Computed values

Crystal; Space group; Case; Method; Remark; Result
Nb2WCrC2; P4mm, tetragonal; (110) face, 6.7-Å-thick slab; HSE; -; density of states within about 0.2 eV of the Fermi level 0.266 states/eV per atom
Hf3Ir3GaGe2; P-62m, hexagonal; (10-10) face, 22.5-Å-thick slab; GGA-PBEsol; -; density of states within about 0.2 eV of the Fermi level 0.452 states/eV per atom
BaCu4P2; C2/m, monoclinic; (110) face, 11.4-Å-thick slab; GGA-PBEsol; -; density of states within about 0.2 eV of the Fermi level 0.338 states/eV per atom
Co5NiCu; R3m, rhombohedral; (11-20) face, 6.1-Å-thick slab; r²SCAN+rVV10; -; "density of states within about 0.2 eV of the Fermi level 0.797 states/eV per atom; spin polarisation near the Fermi level -63.18 %; largest spin moment on one atom 2.129 μB"
GeSi3C3Sn; Amm2, orthorhombic; (010) face, 17.2-Å-thick slab; r²SCAN+SOC; doubtful; density of states within about 0.2 eV of the Fermi level 0.213 states/eV per atom
NiZrGeAs; P4/nmm; (100) surface, 5.6 Å film; GGA-PBEsol; -; density of states within about 0.2 eV of the Fermi level 0.856 states/eV per atom
LaYAu4; -; (101) surface slab, thickness ~10 Å, Cu replacing the outermost Au atoms; r²SCAN; -; density of states within about 0.2 eV of the Fermi level 0.625 states/eV per atom
Ti10Sn7; P-31m, trigonal; (11-20) face, 8.1-Å-thick slab; r²SCAN; -; density of states within about 0.2 eV of the Fermi level 1.119 states/eV per atom
Ge2Si5C; Cm; -; r²SCAN+D3(BJ)+SOC; -; density of states within about 0.2 eV of the Fermi level 0.027 states/eV per atom
BaNiGa2; R-3m, rhombohedral; (10-10) face, 3.6-Å-thick slab; r²SCAN; -; density of states within about 0.2 eV of the Fermi level 1.107 states/eV per atom
MgZr4Rh5; P4/mmm, tetragonal; (101) face, 12.7-Å-thick slab; r²SCAN; -; density of states within about 0.2 eV of the Fermi level 0.721 states/eV per atom
MgZrPd2; Fm-3m, cubic; (110) face, 6.9-Å-thick slab; r²SCAN+D3(BJ)-ATM; doubtful; density of states within about 0.2 eV of the Fermi level 0.712 states/eV per atom